Calculated properties

PET-OMat-S (machine-learned potential) run on elemental tin in Pmmn, No. 59 finished: relative energy vs. the Pm-3m polymorph = -41.39 meV/atom
PET-MAD-S 1.6 (machine-learned potential) run on LuAl3C3 in P6_3/mmc, No. 194 finished: mean atomic volume = 12.1 Å³/atom
HSE06@PBE run on cadmium(II) selenide in P6_3mc, No. 186, lattice parameters set to CdS values finished: theoretical minimum direct energy gap = 1.778 eV; vs experiment: unstrained CdSe (hexagonal, P63mc): band gap 1.74 eV
DFT (PBEsol) run on HfVO4 in R-3m, No. 166 finished: mean atomic volume = 9.6 Å³/atom
DFT (PBE) run on WMoS2Se2 in P-6m2, No. 187, uniaxial strain ε = +1% along [1-100] finished: me* = 0.63 m_0
rev-vdW-DF2 run on manganous bromide in C2/m, No. 12, pressure: 1 GPa finished: mean atomic volume = 25.1 Å³/atom
r2SCAN meta-GGA run on TiIrCo2 in P4/mmm, No. 123 finished: density of states within about 0.2 eV of the Fermi energy = 0.947 states/eV per atom, avg. Fermi velocity vF = 3.243 10⁵ m/s
DFT (PBEsol) run on BaMnPd2 in P4/mmm, No. 123 finished: crystal density = 8.358 g cm⁻³, lattice parameter along the a axis = 3.313 Å, unit-cell edge length c = 7.334 Å, average nearest-neighbor distance at the 5-coordinate Pd site = 2.708 Å
HSE06@PBE run on Mg4SSeTe2 in P1, No. 1 finished: theoretical band-gap energy = 2.81 eV
r2SCAN meta-GGA run on Ni6Ag2BiSb in Pmm2, No. 25 finished: ΔHf = 0.27 eV atom⁻¹
r2SCAN meta-GGA run on IrCo2NiAl4 in Pmm2, No. 25 finished: net magnetic moment μ = 0.18 μ_B/atom
BLYP run on MgCd2ZnS4 in P3m1, No. 156, uniaxial strain ε = -1% along [1-100] finished: directionally averaged hole effective mass (harmonic mean) = 0.503 m_0
r2SCAN meta-GGA run on rhombohedral Al4C3 in R-3m finished: directionally averaged hole effective mass (harmonic mean) = 0.751 m_0
DFT (PBE) run on CeTi2Sn2Sb in P4mm, No. 99 finished: net magnetic moment μ = 0.13 μ_B/atom
PBE0 run on TiSiC2 in P3m1, No. 156, (0001)-plane biaxial strain: -1% finished: theoretical band-gap energy = 2.33 eV
DFT (PBE) run on Ta2NbGe3Si3 in C2, No. 5, uniaxial strain ε = +1.5% along [100] finished: density of states within about 0.2 eV of the Fermi energy = 0.362 states/eV per atom